IrNi5 in P-62m, (10-10) surface, 7.5 Å film; HSE06 (remark: doubtful); E_vac − EF 3.9 eV
KCr5Se8 in No. 12, Vac_Se^{×} (site 4 of 4), calculated in a cell of 28 atoms; HSE03; calculated largest eigenvalue gap in the neighborhood of the Fermi level 0.346 eV; calculated occupied-unoccupied gap 0.346 eV; total spin moment ms of the cell 32 μ_B; maximum site-projected spin moment 3.611 μ_B
Ti8GaC4 in I4/m, Zr substituting for Ti (site 2 of 2), 6.25% Zr; r2SCAN; electronic density of states near the Fermi level (within about 0.4 eV) 0.553 states/eV per atom
Sr2PdZn in No. 160, Pd_Zn^{×}, relative to the pure elements, supercell of 28 atoms; PET-MAD-S 1.6 (machine-learned potential); formation enthalpy -0.4 eV
Pt2Pd3Cu in P4/mmm, (110) surface, 5.8 Å film; r2SCAN; electronic density of states near the Fermi level (within about 0.2 eV) 1.438 states/eV per atom
(110) La2Ti2O7 surface in No. 12, 5.8 Å thick; HSE06; E_vac − E_CBM 2.0 eV
Be4SeO7 in R3; LDA (remark: doubtful: it includes the strain energy of another functional's geometry); formation energy per atom -1.5 eV per atom
MgLa2CoC in No. 123; PBEsol; electronic density of states near the Fermi level (within about 0.4 eV) 0.685 states/eV per atom
LaPtGa2 in No. 63; optB88-vdW (remark: doubtful: it includes the strain energy of another functional's geometry); formation energy per atom -0.9 eV per atom
Zn4STe3 in R3m, neutral Zn-on-Te antisite (site 3 of 3), 32-atom cell, from the pure elements; rev-vdW-DF2 (remark: doubtful: it includes the strain energy of another functional's geometry); formation enthalpy 2.9 eV
ZrNbAlC in No. 187; SevenNet-l3i5 (machine-learned potential); frequency of the lowest Γ-point optical mode (negative values denote imaginary frequencies) 61.96 cm^-1
(0001) RhPt2Ga2 surface in No. 164, 10.4 Å thick; PBEsol (remark: doubtful); electronic density of states near the Fermi level (within about 0.2 eV) 0.422 states/eV per atom
MnPd4 in No. 87; PET-OMat-S (machine-learned potential) (remark: not the ground state); elastic stiffness constant C44 72.22 GPa; ν (Hill average) 0.330; longitudinal sound velocity vl (polycrystalline) 4.233 km s⁻¹; isotropic aggregate VS 2.135 km s⁻¹; Debye characteristic temperature from elastic data 287.6 K
AuHgS in No. 12; r2SCAN; calculated E_gap 1.0 eV
(110) MnAuAg surface in No. 107, 11.7 Å thick; PBEsol (remark: doubtful); spin polarisation near the Fermi level -25.89 %
V3Se4 in No. 12; PBEsol (remark: not the ground state); net spin moment 0.3 μ_B/atom